We ran DFT-PBE on the (100) surface of Nb2AsP [Imm2] (8.5 Å film) and found that its work function is 4.59 eV.
When LiGe(001) surface [I4₁/amd] (thickness t = 17.1 Å) is calculated with DFT-PBEsol, the work function is 3.35 eV.
We ran DFT-PBE on CrMnTe₂(110) surface [P4/mmm] (thickness t = 8.6 Å) and found that its work function is 4.07 eV.
When CaPd₂Si₂(100) surface [I4/mmm] (thickness t = 8.3 Å) is calculated with PBE+D2, the work function is 4.12 eV.
When cubic niobium monocarbide(001) surface (thickness t = 4.4 Å) is calculated with optB88-vdW, the work function is 3.76 eV. Measurements on NbC (Fm-3m) find a work function of 4.02 eV (298 K).
We ran DFT-r2SCAN on C14 zirconium dialuminide(10-10) surface [P6₃/mmc] (thickness t = 13.7 Å) and found that its work function is 3.82 eV.
When a 2D form of BiI3-type vanadium(III) bromide (1 monolayer) is calculated with optB88-vdW, the work function is 5.63 eV.
We ran DFT-PBEsol on a (0001) film of ThCd3 (about 10 Å thick) and found that its work function is 3.59 eV.